Formula & Space group & System & Method & Remark & Result \\
\hline
Ag4CuIr & #97 & - & PET-OMat-S (machine-learned potential) & - & lowest zone-center optical phonon frequency (negative if imaginary) 39.09 cm-1 \\
silver aluminium telluride (AgAlTe2) & #166 & - & HSE12s & - & density of electronic states g(E) within roughly 0.2 eV on either side of the Fermi level 0.225 states/eV per atom; average Fermi velocity 5.166 10⁵ m/s \\
C2SiTi & #115 & +2% strain applied along the [001] axis & DFT-PBEsol & without LO-TO splitting & highest phonon wavenumber at q = 0 (without LO–TO splitting) 810 cm-1 \\
Y4GaSi3 & Cm & - & MACE-MPA-0 (machine-learned potential) & - & lowest zone-center optical phonon frequency (negative if imaginary) 101.4 cm-1 \\
CsLiTe2Zn & #156 & - & optB86b-vdW & - & atomic volume 32.3 Å3/atom \\
AuNiO2 & #166 & - & DFT-r2SCAN & - & magnetic moment 0.25 Bohr magnetons per atom \\
AlBN2 & P3m1 & at 2 GPa & DFT-HSE06 & - & calculated E_g (direct) 6.639 eV \\
AuNi2Zn & #119 & with the lattice vectors of AuCu2Zn & HISS & - & calculated VBM–CBM gap 0.00 eV \\
ordered Cd0.5Hg0.5S0.5Te0.5 & #25 & - & Stillinger-Weber (force field) & - & atomic volume 29.0 Å3/atom \\
AgCdScY & #216 & - & DFT (LDA) & - & density of electronic states g(E) within roughly 0.2 eV on either side of the Fermi level 1.034 states/eV per atom; average Fermi velocity 3.190 10⁵ m/s \\
CdHg2Se6Zn3 & #1 & - & DFT-r2SCAN & - & formation energy from the elements -0.62 eV per atom \\
Ta3Nb3As3Sb2P & C2 & at 4 GPa & r²SCAN+SOC & - & atomic volume 18.0 Å3/atom \\